Compound	Symmetry	System	Theory	Result
Zr₈C₃N₅	C2/m, No. 12	C2/m order with 46% unlike pairs	PBEsol	theoretical density 7.136 g cm⁻³; average nearest-neighbour interatomic distance 2.287 Å; length of lattice vector a 10.79 Å; length of lattice vector b 3.252 Å; lattice parameter c 11.26 Å; β (conventional cell) 100.0 deg
Mg4SnSiO8	P3m1	+1% uniaxial strain along [0001]	rigid-ion Morse (force field)	E_strained − E_unstrained 0.816 meV per atom; uniaxial stress σ (positive in tension) 2.246 GPa
InNaO	P4/mmm	-1.5% biaxial strain in the (001) plane	PBE+SOC	density of states within about 0.2 eV of the Fermi energy 0.221 states/eV per atom; average vF 5.334 10⁵ m/s
CdHg₂Te₃	Imm2, No. 44	+2.4% biaxial strain in the (001) plane	Stillinger-Weber (force field)	E_strained − E_unstrained 6.192 meV per atom; average in-plane normal stress (+ tensile, − compressive) 1.196 GPa
NbW3SSe7	P3m1	+2% uniaxial strain along [1-100]	PBE	calculated bandgap energy 0.00 eV
Sc₂InBN₄	P2/m, No. 10	-	PET-MAD-S 1.6 (machine-learned potential)	modulus of rigidity (Hill average) 58.83 GPa; VRH Young's modulus 149.2 GPa; Poisson's ratio (Voigt–Reuss–Hill average) 0.268; longitudinal sound velocity vl (polycrystalline) 6.511 km s⁻¹; polycrystalline transverse sound velocity 3.664 km s⁻¹; elastic Debye temperature θD 518.0 K
ordered Sn₀.₇₅Si₀.₂₅O₂	Immm, No. 71	-	MACE-MPA-0 (machine-learned potential)	modulus of rigidity (Hill average) 90.54 GPa; VRH Young's modulus 234.1 GPa; Poisson's ratio (Voigt–Reuss–Hill average) 0.293; longitudinal sound velocity vl (polycrystalline) 7.045 km s⁻¹; polycrystalline transverse sound velocity 3.812 km s⁻¹; elastic Debye temperature θD 563.2 K
ordered PdGe₀.₂₅Si₀.₇₅	Pm, No. 6	-	PBE	avg. NN distance at the Pd site (10 neighbors) 2.706 Å
ScCu₂InO₄	P-3m1, No. 164	+2% biaxial strain in the (0001) plane	LDA	mean atomic volume 13.1 Å^3/atom
ZrVSe₄	Pc, No. 7	+1.6% biaxial strain in the (001) plane	LAK	calculated bandgap energy 0.00 eV
ordered Ba₀.₅Sr₀.₅HfO₃	Fm-3m, No. 225	-	r²SCAN	calculated smallest direct gap 4.246 eV
RbLuSe₂	R-3m, No. 166	+6.75% shear strain between [11-20] and [1-100]	revPBE+D3	E_strained − E_unstrained 12.22 meV per atom; τ_shear 1.923 GPa